Simulation summary

AuCo2Li3O6 [C2/m], lattice fixed to that of Li3Co2CuO6
functional: DFT (PBEsol)
net spin moment: 0.1 μB/atom

CrTaO4 [Pmn21], spins ferromagnetic
functional: r2SCAN meta-GGA
net spin moment: 0.5 μB/atom

VZrO4 [P-3m1]
functional: r2SCAN+rVV10
net spin moment: 0.2 μB/atom

KTiSe2 [R3m], -3% biaxial strain in the (0001) plane
functional: DFT (PBEsol)
net spin moment: 0.0 μB/atom

ordered Hf0.5Ti0.5CrN2 [P2/m]
functional: optB88-vdW
net spin moment: 0.5 μB/atom

CsCl-type TiAu
functional: DFT-LDA
net spin moment: 0.1 μB/atom

MnCr2Sb3 [P-3m1], biaxially strained by +0.5% in the (0001) plane
functional: DFT (PBEsol)
net spin moment: 1.3 μB/atom

Ni4Co2FeMn [Pmm2], +2.4% axial strain in the [001] direction
functional: DFT (PBEsol)
net spin moment: 1.4 μB/atom